Computed values

tetragonal ScInAl2N4 [I-4]; r²SCAN; formation energy: -1.29 eV per atom
rhombohedral Mg2AsSbO6 [R-3]; r²SCAN; formation energy: -1.88 eV per atom
cubic Ti2RuRh [Fm-3m]; SCAN; formation energy: -0.87 eV per atom
SiC2As4 [Pn-3m]; r²SCAN; formation energy: 1.72 eV per atom
orthorhombic Al3GaAsSb3 [Pmm2]; PBEsol; formation energy: -0.16 eV per atom
rhombohedral Al7P2As3Sb2 [R3m]; r²SCAN; formation energy: -0.51 eV per atom
monoclinic Cu2CdGeS3Se [Cm]; PET-OMat-S (machine-learned potential); formation energy: -0.40 eV per atom
tetragonal DyPtSi3 [I4mm]; r²SCAN; formation energy: -0.80 eV per atom
tetragonal Hf5Pd [P4/mmm]; BLYP; formation energy: -0.23 eV per atom
tetragonal CsKMg2Sb2 [P4mm]; vdW-DF2; formation energy: -0.68 eV per atom
monoclinic CuGaTeS [Cc]; AM05; formation energy: -0.37 eV per atom
CeNI [P4/nmm]; HSE06+D3(BJ); formation energy: -1.93 eV per atom
tetragonal Ta2CoRu5 [I4/mmm]; LDA; formation energy: -0.17 eV per atom
SnZrI4Cl2 [P-1]; HSE06; formation energy: -1.13 eV per atom
orthorhombic V5Ge [Cmmm]; r²SCAN; formation energy: -0.22 eV per atom
monoclinic Sr4PtPd [C2/m]; PBEsol; formation energy: -0.46 eV per atom
trigonal titanium dioxide [P3221]; r²SCAN; formation energy: -3.22 eV per atom; vs experimental value: TiO2 (phase not stated): formation enthalpy -944.7 kJ/mol (298 K)
TbZnSn2 [P4/nmm]; SevenNet-0 (machine-learned potential); formation energy: -0.49 eV per atom
cubic LaYCuZn [F-43m]; AM05; formation energy: -0.12 eV per atom
tetragonal InB4PSb4 [I-4]; PET-MAD-S 1.6 (machine-learned potential); formation energy: 0.29 eV per atom
Rb2KPdCl5F [Cm]; PBEsol; formation energy: -1.54 eV per atom
ZrGeSiN4 [Imma]; PBEsol; formation energy: -0.68 eV per atom
gahnite (zinc aluminate); r²SCAN; formation energy: -2.90 eV per atom; vs experimental value: formation enthalpy -2071 kJ/mol (298 K)
Al4GeSnO10 [Amm2]; PBEsol; formation energy: -2.52 eV per atom
hexagonal MgAg6Al [P-6m2]; HSE06 (remark: doubtful: it includes the strain energy of another functional's geometry); formation energy: -0.10 eV per atom
rhombohedral Mg5SSe4 [R3m]; r2SCAN-L; formation energy: -1.42 eV per atom
Nb3Ru4Cu [I4/mmm]; SevenNet-0 (machine-learned potential); formation energy: -0.18 eV per atom
rhombohedral Cd4SnSe2Te3 [R3m]; PBEsol; formation energy: -0.35 eV per atom
CsSnSb [R3m]; vdW-DF2; formation energy: -0.49 eV per atom
monoclinic LiGaSTe [Cc]; vdW-DF3-opt1; formation energy: -0.85 eV per atom
Li2InAlSe4 [I-4]; LDA; formation energy: -0.96 eV per atom
monoclinic Ba2Bi2O2Te3 [C2/m]; PBEsol; formation energy: -1.42 eV per atom